Relaxed structures from a DFT study of the aqueous cleavage of the Ge-Ge bond of Ge(OH)F2-GeH3 (a cluster model of germanium) by OH⁻; 3 further explicit waters

They can include metastable forms and fragments. Learned potentials proposed many of the starting structures.

The reactants' complex (2 F, 2 Ge, 11 H and 5 O atoms, charge -1, singlet), relaxed in B3LYP-D4 in a continuum of water:
20
pbc="F F F"
O -1.712 -0.131 0.049
Ge -0.891 0.06 -1.444
F -0.249 1.765 -1.524
F -2.143 0.272 -2.732
Ge 0.862 -1.432 -2.257
O 2.036 -0.461 1.276
O 1.103 2.191 0.949
O -0.395 -1.839 1.603
O -1.363 1.596 2.015
H -0.927 -1.236 1
H 0.546 -1.765 -3.722
H 0.835 -2.69 -1.38
H 2.195 -0.686 -2.131
H 1.737 0.468 1.157
H 0.242 2.068 1.419
H 0.835 2.197 0.012
H 1.205 -0.973 1.4
H -0.357 -2.686 1.135
H -2.011 2.31 1.926
H -1.548 0.971 1.248

The products' complex (2 F, 2 Ge, 11 H and 5 O atoms, charge -1, singlet), relaxed in B3LYP-D4 in a continuum of water:
20
pbc="F F F"
O -1.709 2.055 -0.662
Ge 0.012 2.1 -0.133
F -0.315 0.551 0.941
F 0.253 3.635 -1.116
Ge -1.77 -1.824 -1.138
O 2.091 -1.338 -0.545
O 1.271 1.273 -1.09
O 1.217 -1.308 2.077
O 0.477 3.003 1.357
H 1.844 -0.895 2.689
H -2.799 -0.917 -0.441
H -0.913 -2.541 -0.083
H -2.517 -2.874 -1.983
H 1.865 -1.446 0.409
H 1.455 0.343 -0.817
H 0.422 2.411 2.123
H -0.872 -0.98 -2.055
H 0.636 -0.574 1.771
H -2.138 1.266 -0.295
H 1.487 -1.94 -1.007

An intermediate (2 F, 2 Ge, 11 H and 5 O atoms, charge -1, singlet), relaxed in B3LYP-D4 in a continuum of water:
20
pbc="F F F"
O -0.143 0.569 -1.512
Ge 0.569 -0.852 -0.611
F 1.258 0.452 0.672
F -0.305 -2.031 -1.805
Ge 2.827 -1.666 -1.011
O -3.13 -0.473 0.493
O -1.987 2.054 -0.058
O -0.511 -1.49 0.714
O -0.261 2.072 2.151
H -0.603 0.233 -2.298
H 3.391 -2.207 0.315
H 2.822 -2.781 -2.071
H 3.691 -0.488 -1.491
H -2.869 0.458 0.316
H -1.477 2.185 0.772
H -1.342 1.583 -0.636
H -0.25 -1.089 1.558
H -2.261 -0.926 0.565
H 0.357 1.498 1.637
H 0.225 2.897 2.298

An intermediate (2 F, 2 Ge, 11 H and 5 O atoms, charge -1, singlet), relaxed in B3LYP-D4 in a continuum of water:
20
pbc="F F F"
O -2.181 0.82 0.922
Ge -2.242 -0.65 -0.002
F -2.981 -0.354 -1.568
F -3.461 -1.654 0.765
Ge 1.345 -1.284 2.059
O 0.149 1.994 0.858
O 0.728 -0.655 -2.475
O -0.798 -1.578 -0.329
O 0.892 1.978 -1.756
H 0.758 1.39 1.325
H 1.815 0.236 2.26
H 2.816 -1.893 2.091
H 1.024 -1.537 3.598
H 0.165 -1.032 -1.761
H -1.273 1.274 0.886
H 0.23 -0.804 -3.292
H 0.861 1.036 -2.063
H -0.117 -1.537 0.452
H 0.46 1.994 -0.085
H 1.811 2.257 -1.886
